{"compound": "Tl₃Bi₂SbTe₆", "space_group": "C2/m", "method": "r2SCAN+SOC", "spin-orbit-induced spin splitting in the valence band [meV]": 0.00, "linear-in-k valence-band spin-splitting parameter [eV Å]": 0.00, "SOC-induced conduction-band spin splitting [meV]": 0.00, "k-linear conduction-band spin-splitting coefficient [eV Å]": 0.00}